Calculated properties

At the DFT (r2SCAN) level, Ca<sub>2</sub>Sc<sub>5</sub>As<sub>5</sub>S<sub>2</sub> (I4/mmm) shows a ΔE<sub>f</sub> of -1.81 eV atom⁻¹.
According to DFT (r2SCAN), Ta2Ir5Pd (P4/mmm) has a magnetic moment per atom of 0.00 μB per atom.
According to HSE06 with spin-orbit coupling where it matters, over all directions, spinel MgGa2O4 (Fd-3m) has an effective mass of electrons of 0.31 mₑ.
According to DFT (r2SCAN), NbPt (Pmma) has a maximum atomic magnetic moment μ<sub>max</sub> of 0.39 Bohr magnetons, a saturation magnetisation μ_0M_s of 0.00 T, an absolute DOS spin polarization at E<sub>F</sub> of 0.00 % and an energetic preference for ferromagnetism over the lowest-lying alternative ordering of -5 meV per magnetic atom.
At the GW (G0W0@r2SCAN) level, orthorhombic perovskite neodymium gallate (start: r²SCAN) (remark: 4f levels left out) shows a calculated energy band gap of 6.04 eV. Experiment gives it a band gap of 3.8 eV (single crystal).
According to RPBE, Ba2Mg2Bi3 (C2/m) has a DFT-RPBE adsorption energy E<sub>ads</sub> of C of 4.65 eV.
At the hybrid DFT (HSE06) level, Na3CaCuMo3O12 (Ia-3) shows a calculated energy band gap of 2.70 eV.
At the DFT (r2SCAN) level, the (101) surface of NiPtSi (Pnma) (no spin) shows a vacuum work function of 5.12 eV.
At the DFT (r2SCAN) level, Ti17Ru31Ge16 (I-43m) shows a maximum atomic magnetic moment μ<sub>max</sub> of 1.16 Bohr magnetons, a saturation magnetisation μ_0M_s of 0.00 T, an absolute DOS spin polarization at E<sub>F</sub> of 0.00 % and an energetic preference for ferromagnetism over the lowest-lying alternative ordering of -14 meV per magnetic atom.
According to r2SCAN+rVV10, CsRb<sub>2</sub>Ag<sub>3</sub>Sb<sub>2</sub> (R-3m) has a ΔE<sub>f</sub> of -0.41 eV atom⁻¹.
At the r2SCAN+rVV10 level, SbS<sub>2</sub> (C2/m) shows a magnetic moment per atom of 0.00 μB per atom.
At the r2SCAN+rVV10 level, a (100) slab of MnIn<sub>23</sub>As<sub>7</sub>TeSe<sub>24</sub> (Cm) (remark: may be polar) shows an E<sub>surf</sub> of 0.59 J/m².
At the DFT (r2SCAN) level, KNiGa4Ge2 (P4/mmm) shows a crystal density of 5.80 g/cm3, an energy relative to the most stable decomposition products of 106 meV/atom, an atomisation energy per atom of 3.25 eV atom⁻¹ and a N(E<sub>F</sub>) of 0.29 per eV per atom.
According to DFT (r2SCAN), ordered In<sub>0.2</sub>Ga<sub>0.8</sub>N (I-4) has a compression modulus of 183 GPa.
According to DD-RSH-CAM with spin-orbit coupling, ScSBr (Pmmn) has a calculated energy band gap of 3.86 eV.
According to r2SCAN+rVV10, a (100) slab of ordered SnSe<sub>0.5</sub>S<sub>0.5</sub> (P2<sub>1</sub>/m) has an IP of 4.55 eV.